r²SCAN gives HfGe₂SiO₈ in Pm a CBM effective mass of 0.46 m0. GGA-PBEsol gives O substituting for C in Ti5C2N3 in C2/m (1 in 6) (remark: doubtful: it includes the strain energy of another functional's geometry) a ΔE_sub of -3.8 eV.